{"formula": "the aqueous cleavage of the Si-N bond of SiF3-NHSi(OH)3 (a cluster model of silicon nitride) by F⁻", "case": "3 further explicit waters, etchant at 1 mol/L, associative path", "xc": "r2SCAN-D4/SMD//B3LYP-D4", "remark": "this method missed its lab check", "free energy of adduct intermediate IM3 with respect to the isolated reactants at 25 °C [kJ mol⁻¹]": -64.6, "ΔG_TS4 relative to the sum of the isolated reactants (Si-N scission, T = 25 °C) [kJ mol⁻¹]": -47.5, "Gibbs free energy change from the separated reactants to the product complex at 25 °C [kJ mol⁻¹]": -64.8}
{"formula": "hydroxylated monoclinic HfO2(-111), with 2.3 terminal OH, 2.3 bridging OH and 2.3 H2O per nm²", "case": "N atom (in C9H17N2Zr; bonded to 2 C and Zr; N-C 1.45 Å, N-Zr 2.10 Å) of the adsorbed product of the step O-H* + ZrCp(NMe2)3 → O-Zr(C5H5)(NMe2)2* + HNMe2, coverage 0.76 per nm²", "xc": "r2SCAN ΔSCF on r2SCAN+rVV10 geometries", "remark": "not checked against measurements; the product may have lower forms", "N 1s core-level binding-energy shift relative to N bonded to 2 C and Zr in gaseous ZrCp(NMe2)3, averaged over 3 such atoms [eV]": -0.81, "initial-state part of the N 1s shift (relative to N bonded to 2 C and Zr in gaseous ZrCp(NMe2)3, a mean over 3 such atoms) [eV]": 0.01, "final-state (screening) part of the N 1s shift (relative to N bonded to 2 C and Zr in gaseous ZrCp(NMe2)3, a mean over 3 such atoms) [eV]": -0.82}